Simulation summary

[DFT-HSE06] periclase (MgO), F_O-V_Mg, charge 0, spin 1/2, about C4v symmetry, nucleus: Mg with 6 O at 2.04 to 2.15 Å, 2.15 Å from the atom with the most spin, mean of 4 alike (remark: HSE06, which gave the structure, may spread the hole too far): ²⁵Mg NQCC = 3.48 MHz, EFG asymmetry (Vxx − Vyy)/Vzz = 0.51, Voronoi atomic spin population ρ = -0.005 electrons, s-projected spin magnetization within the atom's PAW sphere = -0.001 electrons, p-projected spin magnetization within the atom's PAW sphere = -0.001 electrons, d-orbital spin population in the atom's PAW sphere = -0.001 electrons